First-principles data

HSE06 hybrid DFT predicts that Cu4Mo5O17 (P-1) has a clamped-ion dielectric permittivity ε(∞) of 6.63, a refr. index of 2.57, a refractive index anisotropy (Δn) of 0.252, a reflectivity below the band gap of 0.194 and an electronic polarisability of 48.6 Å³ per formula unit.
r2SCAN meta-GGA predicts that U3O8(OH)2 (P-1) has a clamped-ion dielectric permittivity ε(∞) of 4.05, a lattice contribution to the static dielectric constant of 7.76, a refr. index of 2.01, a refractive index anisotropy (Δn) of 0.204, a reflectivity below the band gap of 0.113 and an electronic polarisability of 26.0 Å³ per formula unit.
HSE06 hybrid DFT predicts that TlBr2 (Pnna) has a clamped-ion dielectric permittivity ε(∞) of 4.13, a refr. index of 2.03, a refractive index anisotropy (Δn) of 0.068, a reflectivity below the band gap of 0.116 and an electronic polarisability of 12.9 Å³ per formula unit.
HSE06 hybrid DFT predicts that Cd3ZnO4 (P-43m) has a clamped-ion dielectric permittivity ε(∞) of 4.63, a refr. index of 2.15, a refractive index anisotropy (Δn) of 0.000, a reflectivity below the band gap of 0.134 and an electronic polarisability of 15.7 Å³ per formula unit.
r2SCAN meta-GGA predicts that La2GeMoO8 (I-4) has a clamped-ion dielectric permittivity ε(∞) of 4.29, a lattice contribution to the static dielectric constant of 12.2, a refr. index of 2.07, a refractive index anisotropy (Δn) of 0.046, a reflectivity below the band gap of 0.121 and an electronic polarisability of 20.4 Å³ per formula unit.
HSE06 hybrid DFT gives ThV2O7·2H2O (P-1) a clamped-ion dielectric permittivity ε(∞) of 3.44, a refr. index of 1.86, a refractive index anisotropy (Δn) of 0.087, a reflectivity below the band gap of 0.090 and an electronic polarisability of 20.3 Å³ per formula unit.
HSE06 hybrid DFT gives Na2SrP4O12 (P4/nbm) a clamped-ion dielectric permittivity ε(∞) of 2.41, a refr. index of 1.55, a refractive index anisotropy (Δn) of 0.041, a reflectivity below the band gap of 0.047 and an electronic polarisability of 18.5 Å³ per formula unit.
r2SCAN+rVV10 and HSE06 gives Yb(OH)2Cl (Pnma) a clamped-ion dielectric permittivity ε(∞) of 3.29, a lattice contribution to the static dielectric constant of 6.88, a refr. index of 1.81, a refractive index anisotropy (Δn) of 0.059, a reflectivity below the band gap of 0.084 and an electronic polarisability of 7.00 Å³ per formula unit.
r2SCAN+U and HSE06 predicts that CsFe(HPO4)F2 (C2221) has a clamped-ion dielectric permittivity ε(∞) of 2.60, a lattice contribution to the static dielectric constant of 6.68, a refr. index of 1.61, a refractive index anisotropy (Δn) of 0.046, a reflectivity below the band gap of 0.055 and an electronic polarisability of 11.9 Å³ per formula unit.
r2SCAN meta-GGA gives KHC4O4Cl2 (P1) a clamped-ion dielectric permittivity ε(∞) of 2.66, a lattice contribution to the static dielectric constant of 3.01, a refr. index of 1.63, a refractive index anisotropy (Δn) of 0.247, a reflectivity below the band gap of 0.057 and an electronic polarisability of 14.9 Å³ per formula unit.
HSE06 hybrid DFT predicts that AgPdAsO6 (P-31c) has a clamped-ion dielectric permittivity ε(∞) of 18.4, a refr. index of 4.29, a refractive index anisotropy (Δn) of 0.891, a reflectivity below the band gap of 0.387 and an electronic polarisability of 20.1 Å³ per formula unit.
HSE06 hybrid DFT predicts that PrTaO4 (P2_1/c) has a clamped-ion dielectric permittivity ε(∞) of 4.37, a refr. index of 2.09, a refractive index anisotropy (Δn) of 0.043, a reflectivity below the band gap of 0.124 and an electronic polarisability of 10.2 Å³ per formula unit.